Relaxed structures from a DFT study of Ge on B's site at the As core of the 90° Shockley partial in BAs (F-43m)

They can include metastable forms and reference structures, such as a clean host or a free molecule. Learned potentials proposed many of the starting structures, and made any amorphous part.

The defect in the dipole's cell (As288B287Ge, charge -3), relaxed in r2SCAN:
576
Lattice="16.5858 -16.6472 0.0114 18.557 16.6472 -0.0169 0 0 13.5337" pbc="T T T"
As 17.336 -14.209 0.031
B 19.244 -13.493 0.028
As 13.27 -11.473 0.017
As 19.155 -11.422 0.019
B 15.226 -10.753 0.02
B 21.07 -10.696 0.012
As 9.275 -8.694 0.014
As 15.197 -8.669 0.015
As 21.043 -8.642 0.009
B 17.157 -7.97 0.015
As 17.178 -5.893 0.016
As 22.994 -5.905 0.001
B 7.258 -5.172 0.01
B 13.26 -5.183 0.01
B 19.142 -5.199 0.013
B 24.935 -5.248 0.006
As 24.985 -3.199 0.016
As 30.67 -3.241 0.015
As 7.195 -3.079 0.005
As 13.339 -3.094 0.012
As 19.223 -3.126 0.018
B 26.925 -2.608 0.04
B 3.226 -2.427 0.029
B 15.352 -2.42 0.015
B 21.19 -2.435 0.015
As 21.332 -0.355 0.036
As 32.347 -0.39 0.027
As 15.563 -0.345 0.029
B 30.378 0.237 0.027
B 17.545 0.347 0.019
B 23.296 0.324 0.042
As 29.96 2.306 0.011
As 17.778 2.42 0.015
As 23.668 2.393 0.008
As 6.493 2.493 0.008
As 12.057 2.554 0.025
B 19.764 3.118 0.017
B 25.733 3.088 0.03
B 31.91 3.092 0.008
B 13.993 3.175 0.01
As 14.073 5.225 0.005
As 19.878 5.194 0.01
As 25.802 5.173 0.021
B 27.819 5.824 0.005
B 16.016 5.9 0.006
B 21.859 5.883 0.012
As 16.054 7.959 0.005
As 21.899 7.966 0.007
B 12.199 8.63 -0.006
B 17.995 8.659 0.004
B 23.869 8.661 0.006
As 12.199 10.662 -0.005
As 17.983 10.729 0.004
As 23.859 10.755 0.002
B 14.122 11.362 0.004
B 19.92 11.433 0.004
As 19.851 13.508 0.008
B 15.963 14.17 0.007
As 3.011 -0.335 0.076
B 1.022 0.352 0.05
B 6.749 0.396 0.08
As 27.247 -0.605 0.241
B 11.597 0.57 0.301
B 9.947 0.567 0.995
As 9.323 2.545 1.527
As 10.304 -3.01 1.592
B 7.362 5.978 1.642
As 14.407 -14.232 1.714
B 16.332 -13.507 1.717
As 16.235 -11.435 1.711
As 22.042 -11.389 1.694
B 12.247 -10.802 1.707
B 18.171 -10.73 1.709
As 12.231 -8.687 1.699
As 18.138 -8.658 1.705
As 23.934 -8.637 1.677
B 8.286 -7.97 1.708
B 14.207 -7.978 1.708
B 20.08 -7.955 1.702
B 25.874 -7.988 1.69
As 25.88 -5.956 1.696
As 14.227 -5.883 1.709
As 20.102 -5.89 1.703
As 8.291 -5.843 1.696
B 27.827 -5.348 1.706
B 16.21 -5.198 1.709
B 22.051 -5.204 1.696
B 10.28 -5.13 1.65
As 27.837 -3.339 1.718
As 4.252 -3.1 1.721
As 16.292 -3.118 1.715
As 22.126 -3.137 1.703
B 29.727 -2.581 1.715
B 24.081 -2.473 1.703
B 6.207 -2.363 1.732
B 12.384 -2.358 1.686
B 18.279 -2.427 1.713
As 18.447 -0.351 1.726
As 24.235 -0.399 1.714
B 20.425 0.343 1.729
B 33.272 0.332 1.708
B 14.684 0.36 1.731
As 26.713 2.295 1.7
As 14.89 2.436 1.704
As 20.71 2.414 1.713
As 3.645 2.457 1.712
B 28.861 2.939 1.694
B 16.85 3.123 1.707
B 22.74 3.094 1.722
B 5.52 3.201 1.691
B 11.172 3.31 1.685
As 28.82 5.087 1.693
As 16.958 5.194 1.699
As 22.835 5.18 1.708
As 11.201 5.314 1.689
B 13.141 5.933 1.692
B 18.919 5.892 1.701
B 24.834 5.862 1.719
As 13.163 7.968 1.692
As 18.963 7.967 1.697
As 24.865 7.968 1.704
B 15.096 8.649 1.697
B 20.921 8.667 1.698
As 15.086 10.699 1.699
As 20.913 10.748 1.697
B 17.005 11.416 1.696
B 22.867 11.46 1.697
As 16.939 13.484 1.697
B 18.848 14.198 1.699
As 18.646 16.291 1.708
As 29.502 -0.543 1.753
As 12.722 -0.286 1.77
B 26.193 0.253 1.751
B 3.982 0.379 1.777
As 6.045 -0.263 1.873
As 9.843 -0.237 3.029
B 8.348 3.285 3.25
B 9.405 -2.3 3.292
As 27.029 -0.595 3.349
As 8.33 5.307 3.312
As 17.336 -14.207 3.411
B 19.244 -13.488 3.411
As 13.283 -11.462 3.399
As 19.154 -11.421 3.401
B 15.235 -10.748 3.401
B 21.073 -10.71 3.393
As 9.276 -8.696 3.395
As 15.203 -8.666 3.398
As 21.044 -8.651 3.391
B 11.246 -7.964 3.386
B 17.161 -7.969 3.397
B 22.976 -7.959 3.375
As 17.184 -5.893 3.397
As 22.988 -5.913 3.387
As 11.256 -5.843 3.37
B 24.929 -5.263 3.384
B 13.25 -5.166 3.401
B 19.145 -5.197 3.395
B 7.31 -5.112 3.398
As 24.963 -3.222 3.397
As 30.665 -3.219 3.411
As 13.306 -3.069 3.411
As 19.232 -3.124 3.397
As 7.302 -2.974 3.395
B 26.898 -2.611 3.392
B 3.209 -2.429 3.405
B 15.333 -2.412 3.411
B 21.197 -2.434 3.397
As 21.38 -0.36 3.405
As 32.376 -0.379 3.402
As 2.987 -0.337 3.423
B 17.528 0.349 3.429
B 23.358 0.285 3.432
B 30.42 0.282 3.394
B 1.016 0.354 3.407
B 11.783 0.394 3.444
As 29.991 2.347 3.381
As 17.777 2.422 3.402
As 23.707 2.354 3.417
As 12.019 2.482 3.372
As 6.47 2.562 3.398
B 25.803 2.993 3.422
B 13.968 3.138 3.391
B 19.764 3.121 3.4
B 31.934 3.108 3.382
As 25.833 5.118 3.409
As 14.06 5.203 3.384
As 19.88 5.198 3.393
B 27.833 5.822 3.389
B 16.008 5.886 3.389
B 21.863 5.889 3.394
B 10.249 5.977 3.373
As 16.05 7.949 3.387
As 10.254 8.002 3.38
As 21.907 7.978 3.389
B 12.202 8.634 3.386
B 17.99 8.654 3.388
B 23.883 8.685 3.389
As 12.202 10.663 3.39
As 17.98 10.725 3.387
As 23.886 10.791 3.385
B 14.121 11.375 3.395
B 19.915 11.43 3.387
As 19.842 13.505 3.388
B 15.966 14.177 3.391
As 15.532 -0.337 3.451
B 6.931 0.567 3.698
B 8.573 0.562 4.405
As 9.187 2.528 4.928
As 10.291 -3.011 5.042
B 7.37 5.966 5.029
As 14.405 -14.23 5.103
B 16.332 -13.51 5.104
As 16.234 -11.437 5.096
As 22.038 -11.381 5.093
B 12.276 -10.764 5.089
B 18.17 -10.733 5.094
As 12.249 -8.668 5.08
As 18.135 -8.662 5.09
As 23.939 -8.64 5.062
B 8.286 -7.976 5.087
B 14.218 -7.967 5.088
B 20.075 -7.962 5.084
B 25.876 -7.973 5.078
As 8.29 -5.852 5.085
As 14.237 -5.88 5.086
As 20.095 -5.9 5.086
As 25.879 -5.94 5.082
B 27.824 -5.307 5.085
B 16.218 -5.197 5.088
B 22.037 -5.217 5.079
B 10.274 -5.132 5.067
As 27.819 -3.275 5.085
As 22.113 -3.16 5.085
As 4.232 -3.116 5.088
As 16.304 -3.12 5.091
B 24.046 -2.498 5.085
B 29.69 -2.51 5.087
B 6.165 -2.367 5.085
B 12.334 -2.352 5.124
B 18.291 -2.426 5.089
As 24.337 -0.471 5.087
As 18.481 -0.351 5.098
As 29.561 -0.408 5.088
B 20.456 0.342 5.09
B 27.562 0.273 5.085
B 33.288 0.336 5.097
B 3.86 0.374 5.128
As 26.974 2.311 5.083
As 14.871 2.436 5.093
As 20.715 2.414 5.087
As 3.64 2.464 5.094
B 16.841 3.119 5.088
B 22.735 3.095 5.084
B 28.951 3.057 5.082
B 5.522 3.221 5.094
B 11.123 3.181 5.06
As 28.874 5.148 5.077
As 11.173 5.241 5.061
As 16.954 5.192 5.082
As 22.836 5.178 5.081
B 13.121 5.895 5.074
B 18.916 5.89 5.081
B 24.837 5.854 5.078
As 13.153 7.94 5.073
As 18.961 7.965 5.079
As 24.866 7.963 5.076
B 15.091 8.633 5.077
B 20.918 8.663 5.078
As 15.086 10.687 5.077
As 20.908 10.743 5.077
B 17.005 11.414 5.079
B 22.858 11.452 5.074
As 16.944 13.486 5.08
B 18.857 14.2 5.083
As 18.674 16.294 5.095
As 5.808 -0.283 5.176
As 12.486 -0.261 5.246
B 14.559 0.367 5.152
As 8.679 -0.264 6.407
B 9.138 -2.329 6.667
B 23.357 0.285 6.742
B 25.802 2.993 6.743
B 8.345 3.264 6.662
As 25.833 5.119 6.749
As 8.321 5.293 6.716
B 10.247 5.957 6.749
As 17.337 -14.208 6.801
B 19.244 -13.493 6.797
As 13.283 -11.459 6.786
As 19.154 -11.422 6.787
B 15.235 -10.746 6.789
B 21.069 -10.698 6.78
As 9.278 -8.696 6.78
As 15.202 -8.663 6.783
As 21.041 -8.645 6.776
B 11.251 -7.975 6.769
B 17.16 -7.967 6.783
B 22.975 -7.956 6.758
As 11.269 -5.865 6.752
As 17.181 -5.891 6.783
As 22.989 -5.911 6.767
B 24.929 -5.261 6.778
B 7.259 -5.171 6.776
B 13.261 -5.182 6.777
B 19.144 -5.197 6.779
As 24.963 -3.221 6.772
As 30.663 -3.22 6.764
As 7.195 -3.078 6.771
As 13.339 -3.094 6.779
As 19.229 -3.124 6.783
B 26.898 -2.61 6.778
B 3.228 -2.425 6.796
B 15.352 -2.42 6.781
B 21.195 -2.434 6.775
As 27.028 -0.594 6.82
As 21.376 -0.36 6.775
As 32.372 -0.38 6.785
As 3.015 -0.334 6.845
As 15.562 -0.344 6.793
B 17.542 0.347 6.779
B 30.418 0.283 6.784
B 1.03 0.354 6.82
B 6.749 0.397 6.848
As 29.991 2.348 6.786
As 17.777 2.42 6.778
As 23.706 2.354 6.752
As 6.492 2.493 6.776
As 12.056 2.554 6.792
B 19.763 3.119 6.773
B 31.933 3.109 6.784
B 13.991 3.175 6.777
As 14.072 5.224 6.772
As 19.877 5.194 6.772
B 27.832 5.823 6.764
B 16.016 5.899 6.772
B 21.858 5.883 6.768
As 10.252 7.99 6.753
As 16.055 7.956 6.769
As 21.899 7.967 6.769
B 12.201 8.628 6.758
B 17.995 8.66 6.77
B 23.868 8.666 6.763
As 12.2 10.659 6.757
As 17.985 10.729 6.77
As 23.858 10.758 6.764
B 14.119 11.373 6.757
B 19.921 11.434 6.771
As 19.853 13.509 6.775
B 15.964 14.176 6.767
B 11.596 0.57 7.068
B 9.947 0.568 7.763
As 9.323 2.545 8.294
As 23.934 -8.637 8.444
B 10.28 -5.13 8.417
As 10.304 -3.01 8.359
As 29.502 -0.544 8.425
B 26.194 0.254 8.419
B 22.74 3.093 8.447
B 24.834 5.862 8.439
B 7.362 5.978 8.411
As 24.865 7.968 8.447
As 14.407 -14.232 8.49
B 16.332 -13.507 8.49
As 16.235 -11.435 8.481
As 22.042 -11.389 8.462
B 12.247 -10.802 8.476
B 18.171 -10.73 8.478
As 12.231 -8.687 8.467
As 18.138 -8.658 8.473
B 8.286 -7.97 8.469
B 14.207 -7.978 8.476
B 20.08 -7.955 8.47
B 25.874 -7.988 8.461
As 25.88 -5.956 8.464
As 14.227 -5.883 8.476
As 20.102 -5.89 8.47
As 8.291 -5.843 8.462
B 27.827 -5.348 8.462
B 16.21 -5.198 8.476
B 22.052 -5.204 8.463
As 27.837 -3.338 8.453
As 4.252 -3.1 8.488
As 16.292 -3.118 8.481
As 22.126 -3.137 8.466
B 29.727 -2.582 8.46
B 24.081 -2.473 8.465
B 6.207 -2.364 8.5
B 12.384 -2.358 8.452
B 18.279 -2.427 8.474
As 18.447 -0.351 8.479
As 24.236 -0.398 8.458
As 12.721 -0.286 8.537
B 20.425 0.343 8.457
B 33.271 0.332 8.477
B 3.982 0.378 8.547
B 14.684 0.36 8.496
As 26.713 2.295 8.466
As 14.89 2.436 8.47
As 20.71 2.414 8.461
As 3.646 2.458 8.481
B 28.86 2.939 8.47
B 16.85 3.123 8.471
B 5.52 3.201 8.459
B 11.172 3.31 8.452
As 28.819 5.087 8.461
As 16.958 5.194 8.465
As 22.835 5.18 8.454
As 11.201 5.314 8.457
B 13.141 5.933 8.459
B 18.919 5.892 8.464
As 13.163 7.968 8.458
As 18.963 7.967 8.462
B 15.096 8.649 8.457
B 20.921 8.667 8.461
As 15.086 10.699 8.454
As 20.913 10.748 8.463
B 17.005 11.416 8.459
B 22.867 11.46 8.461
As 16.938 13.484 8.459
B 18.848 14.198 8.463
As 18.646 16.291 8.474
As 6.045 -0.263 8.641
As 9.843 -0.237 9.797
As 27.247 -0.604 9.93
B 8.348 3.285 10.017
B 22.978 -7.956 10.143
As 11.255 -5.844 10.137
B 26.925 -2.608 10.13
B 9.405 -2.3 10.059
As 21.335 -0.355 10.144
B 23.299 0.324 10.132
As 12.02 2.482 10.139
B 25.733 3.087 10.135
As 25.802 5.172 10.137
As 8.33 5.307 10.079
B 27.82 5.824 10.147
B 21.864 5.889 10.15
B 10.249 5.976 10.14
As 10.254 8.001 10.147
B 23.884 8.679 10.146
As 23.886 10.788 10.148
B 14.124 11.364 10.148
As 17.335 -14.208 10.181
B 19.244 -13.489 10.18
As 13.271 -11.475 10.168
As 19.154 -11.421 10.169
B 15.227 -10.755 10.17
B 21.074 -10.709 10.161
As 9.273 -8.695 10.161
As 15.198 -8.672 10.166
As 21.045 -8.649 10.158
B 11.243 -7.966 10.153
B 17.158 -7.972 10.165
As 17.181 -5.895 10.164
As 22.994 -5.907 10.152
B 24.935 -5.25 10.156
B 13.248 -5.167 10.168
B 19.143 -5.198 10.161
B 7.31 -5.113 10.164
As 24.985 -3.2 10.152
As 30.671 -3.239 10.161
As 13.306 -3.07 10.178
As 19.227 -3.126 10.162
As 7.302 -2.975 10.162
B 3.207 -2.431 10.173
B 15.333 -2.413 10.176
B 21.192 -2.435 10.156
As 32.35 -0.389 10.16
As 2.983 -0.338 10.192
As 15.534 -0.338 10.216
B 30.379 0.236 10.151
B 17.531 0.349 10.189
B 1.009 0.352 10.177
B 11.784 0.394 10.212
As 29.96 2.305 10.156
As 17.778 2.422 10.165
As 23.668 2.392 10.16
As 6.47 2.562 10.165
B 13.969 3.139 10.158
B 19.766 3.12 10.156
B 31.91 3.09 10.158
As 14.06 5.204 10.151
As 19.88 5.197 10.155
B 16.009 5.888 10.155
As 16.049 7.951 10.151
As 21.907 7.977 10.15
B 12.201 8.636 10.151
B 17.991 8.654 10.154
As 12.2 10.666 10.152
As 17.978 10.725 10.153
B 19.914 11.429 10.153
As 19.84 13.504 10.155
B 15.965 14.171 10.151
B 6.931 0.566 10.465
B 8.573 0.562 11.172
As 9.187 2.527 11.695
As 12.237 -8.681 11.847
As 23.94 -8.64 11.829
B 25.875 -7.972 11.844
As 25.882 -5.939 11.849
B 22.04 -5.216 11.846
B 10.273 -5.132 11.834
As 10.291 -3.011 11.809
As 26.768 2.521 11.85
B 28.896 2.991 11.849
B 11.124 3.181 11.827
As 28.837 5.119 11.843
As 11.174 5.241 11.827
As 16.956 5.193 11.849
As 22.826 5.19 11.848
B 13.121 5.897 11.841
B 18.919 5.888 11.848
B 24.824 5.871 11.845
B 7.37 5.966 11.796
As 13.152 7.944 11.839
As 18.962 7.963 11.846
As 24.86 7.971 11.843
B 15.09 8.634 11.844
B 20.92 8.66 11.845
As 15.083 10.688 11.843
As 20.908 10.741 11.843
B 17.003 11.413 11.845
B 22.859 11.446 11.841
As 16.938 13.484 11.847
As 14.393 -14.241 11.87
B 16.324 -13.515 11.871
As 16.229 -11.441 11.863
As 22.039 -11.381 11.86
B 12.255 -10.787 11.856
B 18.167 -10.735 11.861
As 18.134 -8.663 11.857
B 8.284 -7.975 11.854
B 14.21 -7.977 11.855
B 20.076 -7.961 11.851
As 8.289 -5.851 11.852
As 14.232 -5.885 11.853
As 20.094 -5.898 11.853
B 27.822 -5.304 11.851
B 16.214 -5.2 11.855
As 27.839 -3.274 11.852
As 22.103 -3.159 11.851
As 4.231 -3.12 11.855
As 16.301 -3.122 11.858
B 29.744 -2.567 11.855
B 24.052 -2.512 11.851
B 6.164 -2.368 11.852
B 12.334 -2.352 11.891
B 18.288 -2.428 11.856
As 24.043 -0.456 11.853
As 29.534 -0.531 11.856
As 18.473 -0.351 11.865
As 5.807 -0.284 11.943
Ge 26.285 0.212 11.853
B 20.445 0.347 11.857
B 33.259 0.325 11.863
B 3.858 0.373 11.895
B 14.563 0.367 11.919
As 14.874 2.436 11.86
As 20.703 2.42 11.853
As 3.641 2.463 11.861
B 16.845 3.119 11.855
B 22.713 3.109 11.851
B 5.522 3.22 11.861
B 18.851 14.197 11.85
As 18.656 16.291 11.861
As 12.487 -0.261 12.013
As 8.679 -0.265 13.174
B 9.138 -2.33 13.433
B 8.345 3.264 13.428
B 11.248 -7.977 13.536
B 22.978 -7.953 13.524
As 11.268 -5.866 13.519
As 8.321 5.292 13.483
B 10.247 5.956 13.515
As 10.252 7.989 13.519
